When 3C-SiC (F-43m) with P on 3.7% of the Si sites (1.8×10²¹ cm⁻³) (periodic array of neutral dopants, at the undoped r2SCAN lattice, no spin-orbit coupling) is calculated with LAK on r2SCAN geometries (remark: the same calculation in HSE06 missed its lab check), the EF − E_VBM is 2.752 eV, the optical effective mass of electrons m*_opt is 0.390 m0 and the intraband plasma frequency is 2.52 eV. We ran r2SCAN on one H atom captured by the Si monovacancy in TiSi2 (titanium silicide) (space group Cmcm, #63) (lowest-energy Si site, H coordinated by 3 Ti and 3 Si) and found that its QTAIM atomic charge q(H) is -0.48 e and its H Bader volume is 5.6 Å³. We ran r2SCAN-D4//PBE0-D3(BJ) on the gas-phase reaction BH2F → BH + HF (remark: not checked against measurements; the program warned about an electronic state) and found that its reaction enthalpy at 298 K is 512.0 kJ mol⁻¹. We ran r2SCAN+rVV10 on a free-standing (011) slab of polar orthorhombic (Pca21) HfO2 with 8 cation layers (polar c axis, 37 Å² surface cell with 4 H2O adsorbed per face and 1 H⁺ moved from the P+ face to the P− face) (remark: not checked against measurements; some molecules are loosely bound and turn easily; sensitive to the arrangement of H; the k-mesh can miss a band edge) and found that its Eea relative to the bulk conduction-band edge (positively polarised face) is 2.11 eV and its Eea relative to the bulk conduction-band edge (negatively polarised face) is 0.53 eV.